Computed values

According to HSE12, monoclinic Ag<sub>2</sub>In<sub>2</sub>SeS<sub>3</sub> [C2, No. 5] (+1.5% biaxial strain parallel to (001)) (remark: without LO-TO splitting) has a top zone-centre optical mode of 324 cm-1.